Calculated properties

ordered Mg$_{0.75}$Zn$_{0.25}$O (Cmmm), neutral vacant magnesium site (site 2 of 2), 32-atom host supercell / DFT-PBE / total spin moment per cell 1.998 μ_B / largest single-site spin moment (m$_{max}$) 0.214 μ_B
Hf$_{3}$Zr$_{2}$S$_{3}$Se$_{7}$ (P3m1), substitutional chlorine on the sulfur site (site 3 of 3), 1/9 substitution / r2SCAN+rVV10 (remark: doubtful) / total spin moment per cell 0.466 μ_B / largest single-site spin moment (m$_{max}$) 0.064 μ_B
CaCdPCl (Pmm2), substitutional sulfur on the chlorine site, doped with 25% sulfur / RPBE+D3 (remark: doubtful) / total spin moment per cell 0.001 μ_B / largest single-site spin moment (m$_{max}$) 0.000 μ_B
tungsten sulfoselenide (P3m1), substitutional bismuth on the selenium site (site 3 of 3), doped with 8.33% bismuth / PBE+D3(BJ) (remark: doubtful: the moment doesn't fit the electron count, so bands are partly filled on this k-mesh) / total spin moment per cell 0.746 μ_B / largest single-site spin moment (m$_{max}$) 0.106 μ_B
magnesium cobalt sulfide (Fd-3m), substitutional arsenic on the sulfur site, 1/16 substitution / DFT-PBEsol (remark: doubtful) / total spin moment per cell 0.431 μ_B / largest single-site spin moment (m$_{max}$) 0.085 μ_B
ordered Ta$_{0.5}$Nb$_{0.5}$P (Cm), neutral vacant niobium site (site 2 of 3), 36-atom host supercell / DFT (LDA) (remark: doubtful) / total spin moment per cell 0.004 μ_B / largest single-site spin moment (m$_{max}$) 0.001 μ_B
MgCd2ZnTe4 (I-4), neutral Mg vacancy, 32-atom cell / DFT-r2SCAN (remark: doubtful: the moment doesn't fit the electron count, so bands are partly filled on this k-mesh) / total spin moment per cell 0.558 μ_B / largest single-site spin moment (m$_{max}$) 0.050 μ_B
rock-salt LiCl (Fm-3m), Se substituting for Cl, 1 in 27 / PBE+D4 / total spin moment per cell 1 μ_B / largest single-site spin moment (m$_{max}$) 0.448 μ_B
AlBN$_{2}$ (Pmc2$_{1}$), neutral vacant nitrogen site (next to 2 Al and 2 B), 64-atom host supercell / RPBE / total spin moment per cell 0.999 μ_B / largest single-site spin moment (m$_{max}$) 0.117 μ_B
MgAl$_{2}$SiO$_{6}$ (P-3m1), neutral magnesium-on-aluminum antisite defect, 40-atom host supercell / r2SCAN+D4 / total spin moment per cell 0.975 μ_B / largest single-site spin moment (m$_{max}$) 0.343 μ_B
Ba$_{2}$ScTaO$_{6}$ (P4/mmm), substitutional chlorine on the oxygen site (next to 1 Ta), 1/24 substitution / DFT-PBEsol (remark: doubtful) / total spin moment per cell 0.004 μ_B / largest single-site spin moment (m$_{max}$) 0.001 μ_B
SnSiS$_{2}$Se$_{2}$ (C2), substitutional bismuth on the silicon site, +3% biaxial strain in the (001) plane ({110} in the parent tetragonal cell), 1/5 doping / DFT-PBEsol / total spin moment per cell 1 μ_B / largest single-site spin moment (m$_{max}$) 0.148 μ_B